SiH2CH3 adsorbed on a Ni/Si-terminated NiSi(111) slab already carrying 1.9 Me-amd per nm², 1.54 nm² cell, Me-amd: N,N'-dimethylacetamidinate / optB88-vdW//rev-vdW-DF2 (remark: the same calculation in rev-vdW-DF2 missed its lab check on clean surfaces; the layer rearranges into a higher form than its reference, and a lower one may exist; the search may have missed a lower arrangement of the layer) / formation energy taking CH4(g), SiH4(g) and H2(g) as reference states -0.62 eV
Si vacancy near the SiO2/Si0.75Ge0.25(110) interface (Si0.75Ge0.25 strained to Si), 6.5 Å into Si0.75Ge0.25 from interface 2, site bonded to 2 Ge + 2 Si, E_F at the Si0.75Ge0.25 VBM, against Si / HISS (remark: one site in one model; not checked against measurements) / E_f (q = +2) 4.15 eV / E_f (q = +1) 3.90 eV / E_f (q = 0) 3.91 eV / E_f (q = -1) 4.70 eV
Ru(chd)(CO) adsorbed on Al/Ru-terminated RuAl(110), chd: 1,3-cyclohexadiene / RPBE//rev-vdW-DF2 (remark: the same calculation in rev-vdW-DF2 missed its lab check) / formation energy ΔE_f with respect to solid ruthenium and gaseous CH4, H2O and H2 8.55 eV
oxygen in place of carbon close to where SiO2 meets the polar surfaces of the 4H polytype of SiC, 0.5 Å into the 4H-SiC from interface 1, the Si face, (0001), of 4H-SiC against SiO2, at a site bonded to 4 Si, Fermi level at the VBM of 4H-SiC, against O2 molecules and graphite / r2SCAN meta-GGA (remark: one site in one model; its depth differs with its charge; not checked against measurements) / E_f (q = +1) -2.27 eV
CH3CH(CH3)NCHCHNC(CH3)CH3/Ni2Al3(10-11) (Al-terminated) / r2SCAN+rVV10//rev-vdW-DF2 (remark: the same calculation in rev-vdW-DF2 missed its lab check) / formation energy taking CH4(g), NH3(g) and H2(g) as reference states 5.78 eV
As vacancy in the interface region of Al2O3 on As-terminated In0.5Ga0.5As(001), 9.7 Å into the In0.5Ga0.5As from interface 1, the upper As-terminated (001) face of In0.5Ga0.5As against Al2O3, at a site bonded to 2 Ga + 2 In, Fermi level at the VBM of In0.5Ga0.5As, against grey As / HSE06 hybrid DFT (remark: one site in one model; not checked against measurements) / E_f (q = +3) 2.67 eV / E_f (q = +2) 2.69 eV / E_f (q = +1) 2.12 eV / E_f (q = 0) 2.87 eV / E_f (q = -2) 4.67 eV
substitutional Ga on the Al site near the interface of Al2O3 on GaN(0001), 4.8 Å into the amorphous Al2O3 from interface 1, the Ga face, (0001), of GaN against Al2O3, at a site bonded to 4 O, Fermi level at the VBM of GaN, against α-Ga and fcc Al / r2SCAN meta-GGA (remark: one site in one model; not checked against measurements) / E_f (q = 0) 2.82 eV / E_f (q = -1) 6.05 eV / E_f (q = -2) 8.56 eV
CHCHCHCHCHCH adsorbate on Ir(100) / rev-vdW-DF2 (remark: this method missed its lab check) / energy of formation from CH4(g) and H2(g) 3.52 eV
SiHN(CH2CH(CH3)(O))(CH3)2 surface species on nickel (111) / RPBE//rev-vdW-DF2 (remark: the same calculation in rev-vdW-DF2 missed its lab check) / formation energy with respect to gaseous CH4, H2O, NH3, SiH4 and H2 5.43 eV
interstitial F near the interface of amorphous HfO2 on amorphous InGaZn4O7, 0.0 Å into the amorphous InGaZn4O7 from interface 1, bonded to 2 Hf + 1 Zn at charge -1, Fermi level at the VBM of amorphous InGaZn4O7, against F2 molecules / HSE06 hybrid DFT (remark: one site in one model; includes a wider rearrangement of the stack; not checked against measurements) / E_f (q = -1) -0.06 eV
C2H5 adsorbed on Ru(0001) precovered with 1.9 chd per nm², 1.59 nm² cell, chd: 1,3-cyclohexadiene / r2SCAN+rVV10//rev-vdW-DF2 (remark: the same calculation in rev-vdW-DF2 missed its lab check on clean surfaces) / energy of formation from CH4(g) and H2(g) 0.97 eV
interstitial H near the interface of HfO2/SiO2 on Si0.75Ge0.25(001) strained to Si, 0.1 Å into the Si0.75Ge0.25 from interface 1, the upper (001) face of Si0.75Ge0.25 against SiO2, bonded to 1 Ge + 1 Si at charge +1, bonded to 1 Si at charge -1, Fermi level at the VBM of Si0.75Ge0.25, against H2 molecules / HSE06 hybrid DFT (remark: one site in one model; not checked against measurements) / E_f (q = +1) 0.46 eV / E_f (q = 0) 0.96 eV / E_f (q = -1) 1.66 eV
atomic O adsorbed on Rh(211) precovered with 1.7 (MeCp) per nm², 1.78 nm² cell / rev-vdW-DF2 (remark: this method missed its lab check on clean surfaces; the layer has a lower arrangement that the search missed) / energy of formation from H2O(g) and H2(g) 0.07 eV
HCO on Br/Mo(321) at an Br precoverage of 6.3 atoms/nm², surface cell area 1.11 nm² / optB88-vdW//rev-vdW-DF2 (remark: the same calculation in rev-vdW-DF2 missed its lab check on clean surfaces) / formation energy taking CH4(g), H2O(g) and H2(g) as reference states 0.84 eV / adsorption energy relative to that on the clean surface (positive = destabilized) 0.68 eV
interstitial H near the interface of GeO2 on Ge(111), 2.2 Å into the amorphous GeO2 from interface 1, bonded to 1 O at charge +1, bonded to 1 O at charge -1, Fermi level at the VBM of Ge, against H2 molecules / HISS (remark: one site in one model; the H stays a proton, with its electrons on the stack's own atoms; not checked against measurements) / E_f (q = 0) 0.67 eV / E_f (q = -1) 1.48 eV
self-trapped holes (a peroxide at charge +2) in amorphous In-Ga oxide (In:Ga = 1:5), located within a few Å of an O atom contributing to the VBM, whose bonds were originally 1.85 and 1.90 Å to Ga and 2.23 Å to In, ε_F at the CBM, relative to the defect-free host / r2SCAN meta-GGA (remark: a learned potential made the glass; not checked against measurements, and a related check on crystals missed; one site in one model) / E_f (q = +2) 4.01 eV